## gas-phase reaction GeCl4(PMe3) → GeCl4 + PMe3
a collision-limit estimate on PBE0-D3(BJ) results
remark: not checked against measurements
log10 of the upper-bound first-order rate constant (s⁻¹) in the high-pressure limit at 200 °C: 12.9

## amorphous SiO2 with 4.1 OH per nm², reaction O-H* + HfCp2Cl2 → O-Hf(C5H5)Cl2* + CpH (HfCp2Cl2 = dichlorobis(cyclopentadienyl)hafnium), 1.45 nm² cell
rev-vdW-DF2//r2SCAN+rVV10 results
remark: r2SCAN+rVV10 missed its lab check on barriers; a higher saddle may lie on the way; one patch of a glass that a learned potential made; the slab has a lower form
transition-state energy relative to the separated reactants: 0.21 eV

## perovskite SrTiO3, (001) film clamped to the lattice of SrIrO3, space group Ima2, pseudocubic axes a ≤ b, single domain at 0 K and fixed strain
DFT (PBEsol) results
remark: the same calculation in r2SCAN+rVV10 missed its lab check; a very soft mode makes the permittivity uncertain normal to the film; the cell is polar, so this may be a frozen ferroelectric's response; omits the quantum motion that keeps real SrTiO3 non-polar
lowest principal static dielectric constant: 72.3
intermediate principal static relative permittivity: 213
largest principal zero-frequency dielectric constant: 288

## amorphous InGaZnO4 (cooled at 270 K/ps), Zn atom (bonded to 4 O; 3.82 Å from the defect) at an O vacancy (charge +2; the missing O was bonded to 2 In and 1 Ga; nearest metals In at 2.6 Å, In at 2.6 Å, Zn at 2.8 Å, In at 2.9 Å and Ga at 3.1 Å)
HSE06 on r2SCAN geometries results
remark: such values missed their lab check; a learned potential made the glass
⁶⁷Zn quadrupolar coupling constant C_Q: 43.3 MHz

## bare Cu(111) surface, ordered monolayer of the thiol C11H24OS (R-SH → RS* + ½ H2, R = 11-hydroxyundecyl), molecules packed at 3.64 per nm², 1 to a cell
optB88-vdW on rev-vdW-DF2 geometries results
remark: not checked against measurements; noisy by about 0.05 eV
work function of the bare surface: 5.08 eV

## monoclinic HfO2 (P21/c), substitutional C impurity at the Hf site, q = -4, C displaced from the lattice site on relaxation, similar to a vacancy–interstitial complex
hybrid DFT (HSE06) results
on-site IFC of C (softest axis): 13.2 eV/Å²
middle eigenvalue of the on-site force-constant matrix of C: 24.9 eV/Å²
on-site IFC of C (stiffest axis): 36.1 eV/Å²

## interface between Si4O5N2 and Si(001), Si dangling bond (backed by three Si, a model of the Pb1 centre) near the interface, Si side, 1.1 Å from interface 2, Fermi level at the top of the Si valence band, w.r.t. H2 molecules
DFT (r2SCAN) results
remark: one site in one model; not checked against measurements
E_f from the H-passivated site, q = +1: 1.16 eV
E_f from the H-passivated site, q = 0: 1.01 eV
E_f from the H-passivated site, q = -1: 1.89 eV

## N occupying the oxygen site in a-In2O3, on a threefold-coordinated O site with In neighbors at 2.07, 2.08 and 2.14 Å in the pristine host
DD-PBE0 results
remark: a learned potential made the glass; not checked against measurements, and a related check on crystals missed; one site in one model
ΔE_rxn of O vacancy filling (½N2 reference, charge 0 → -1, EF = EC, negative when favored): 1.25 eV
ΔE_rxn of O vacancy filling (½N2 reference, charge +2 → -1, EF = EC, negative when favored): 1.79 eV

## gas-phase reaction ZrMe4 → ZrMe3 + Me
a collision-limit estimate on r2SCAN-D4//PBE0-D3(BJ) results
remark: not checked against measurements
log10 of the upper-bound first-order rate constant (s⁻¹) in the high-pressure limit at 200 °C: -13.9
log10 of the upper-bound first-order rate constant (s⁻¹) in the high-pressure limit at 300 °C: -8.2
log10 of the upper-bound first-order rate constant (s⁻¹) in the high-pressure limit at 400 °C: -4.2

## the gas-phase dissociative electron attachment e⁻ + IrF2(OH) → IrF(OH) + F⁻
B2GP-PLYP-D3(BJ)//ωB97X-D3(BJ) results
remark: not checked against measurements
0 K thermochemical limit for the reaction: 0.03 eV

## amorphous 2:1:1 indium-gallium-zinc oxide, O atom (bonded to 4 In; 2.84 Å from the defect) at an O vacancy (charge 0; the missing O was bonded to 2 In and 2 Zn; nearest metals Zn at 1.6 Å, In at 1.9 Å, In at 2.2 Å, Zn at 2.4 Å and In at 3.5 Å)
DFT (r2SCAN) results
remark: such values missed their lab check; a learned potential made the glass
¹⁷O quadrupole coupling constant (C_Q): 2.01 MHz
asymmetry parameter of the nuclear quadrupole interaction: 0.83

## perovskite SrTiO3 with 1 Sr replaced by Ba in a supercell of 4 formula units, (111) film at -2% biaxial strain, space group Pm, pseudocubic axes a ≤ b ≤ c, single domain at 0 K and fixed strain
DFT (LDA) results
remark: the same calculation in r2SCAN+rVV10 missed its lab check; functionals disagree on how polar it is; for one orientation of the dopants; the cell is polar, so this may be a frozen ferroelectric's response; omits the quantum motion that keeps real SrTiO3 non-polar
lowest principal static dielectric constant: 214
intermediate principal static relative permittivity: 238
largest principal zero-frequency dielectric constant: 401

## the gas-phase dissociation CuHCl⁺ (rearranged) → CuCl⁺ + H
ωB97M-V//ωB97X-D3(BJ) results
remark: not checked against measurements
ΔE of dissociation at 0 K: 4.23 eV

## CoPdP (P4/nmm), crystal structure from r2SCAN
HSE06 + Boltzmann transport with a constant mean free path results
remark: not checked against measurements
[ρ(B) − ρ(0)]/ρ(0) (orbital, B ⊥ J, mean of three axes, Bλ = 100 T nm): 2.1 %
[ρ(B) − ρ(0)]/ρ(0) (orbital, B ⊥ J, mean of three axes, Bλ = 1000 T nm): 86 %
relative resistivity change from orbital motion in a longitudinal magnetic field, averaged over three axes at Bℓ = 100 T nm: 1.6 %
relative resistivity change from orbital motion in a longitudinal magnetic field, averaged over three axes at Bℓ = 1000 T nm: 56 %

## zinc-blende GeSi (F-43m), H interstitial, ordered model, q = +1, n_def = 1×10²⁰ cm⁻³, without phonon-carrier scattering
r2SCAN + T-matrix and Boltzmann transport results
remark: this method missed its lab check on dopants that give free carriers; the real, disordered material conducts heat much less well; rough, as an atom is too loosely held to be harmonic
average rate of phonon scattering by defects at 0.5 THz: 0.0019 ns⁻¹
average rate of phonon scattering by defects at 1 THz: 0.032 ns⁻¹
average rate of phonon scattering by defects at 1.5 THz: 0.23 ns⁻¹
average rate of phonon scattering by defects at 2 THz: 4.0 ns⁻¹
average rate of phonon scattering by defects at 3 THz: 45 ns⁻¹
average rate of phonon scattering by defects at 4 THz: 16 ns⁻¹

## the gas-phase reaction Ni(MeCp)2 + H2O → Ni(MeCp)(OH) + MeCpH
ωB97M(2)//PBE0-D3(BJ) results
remark: not checked against measurements; far from the other functionals; the barrier from the reactants' complex may be much higher
one-step enthalpic barrier at 298 K, measured from the isolated reactants: 133.7 kJ mol⁻¹

## GaAs (F-43m), ordered substitutional alloy with P occupying 1/4 of the As sites, electrically neutral P-43m cell of Ga4As3P, shear loading along [11-2] on (111), fully relaxed apart from the imposed shear
HSE06 on r2SCAN geometries results
remark: on a coarse k-mesh that may miss the band edges
Eg at the highest stress reached in r2SCAN (highest filled to lowest empty state, 0 if the impurity supplies carriers): 0.00 eV

## Ru (P63/mmc), compressive loading in the [10-10] direction, uniaxial stress state
DFT (r2SCAN) results
remark: past the first instability in r2SCAN
transverse strain perpendicular to the loading direction and to [-12-10] at 11% compressive strain: 1.6 %
transverse strain perpendicular to the loading direction and to [-12-10] at 12% compressive strain: 1.4 %
transverse strain perpendicular to the loading direction and to [-12-10] at 12.2% compressive strain: 1.3 %
transverse strain perpendicular to the loading direction and to [-12-10] at 12.5% compressive strain: 1.1 %
transverse strain perpendicular to the loading direction and to [-12-10] at 12.8% compressive strain: 1.0 %

## clean α-Al2O3(0001) slab, F atom (bonded to W, and to Al of the surface; F-W 2.22 Å, F-surface Al 1.75 Å) of intact adsorbed WF6, at a coverage of 0.73/nm²
PBEsol ΔSCF on r2SCAN+rVV10 geometries results
remark: its lab check passed, but had no case like this; partly dissociated, with a bond stretched by over 18%; at best metastable, as a reacted form is lower; a bond of the surface opens
F 1s binding energy (referenced to the vacuum level of the adsorbate-free surface, calibrated to one measured line): 691.23 eV

## amorphous 1:1:2 indium-gallium-zinc oxide, Ga atom (bonded to 4 O at 1.81 to 1.90 Å), melt-quench model no. 3, without defects
HSE06 on r2SCAN geometries results
remark: such values missed their lab check; a learned potential made the glass
⁷¹Ga quadrupole coupling constant (C_Q): 31.5 MHz

## an adlayer of NH3 on Al/Rh-terminated RhAl(110), 1.01 nm² cell
rev-vdW-DF2 results
remark: at best metastable in rev-vdW-DF2
work function of the adsorbate-covered surface at 5.9 per nm²: 2.59 eV
average net Bader charge on each adsorbate at 5.9 nm^-2: -0.07 e

## the gas-phase dissociative ionization e⁻ + GeCl(OH)3 → GeCl(OH)2 + OH⁺ + 2 e⁻
r2SCAN-D4//ωB97X-D3(BJ) results
remark: not checked against measurements
0 K thermochemical limit for the reaction: 17.12 eV

## the product complex of the gas-phase ligand exchange GeCl4 + AlH3 → GeHCl3 + AlH2Cl, singlet
r2SCAN-D4//ωB97X-D3(BJ) results
remark: not checked against measurements
H(298 K) − ΣH(free reactants, 298 K): -140.9 kJ mol⁻¹

## isolated neutral He–Nb diatomic system, pair energy minus the sum of the isolated-atom energies, lowest state found
scalar-relativistic ωB97M-V results
remark: not checked against measurements
interaction potential at an internuclear distance of 1.3 Å: 5.091 eV
interaction potential at an internuclear distance of 1.4 Å: 3.092 eV
interaction potential at an internuclear distance of 1.5 Å: 1.837 eV
interaction potential at an internuclear distance of 1.6 Å: 1.069 eV
interaction potential at an internuclear distance of 1.8 Å: 0.356 eV
interaction potential at an internuclear distance of 2 Å: 0.149 eV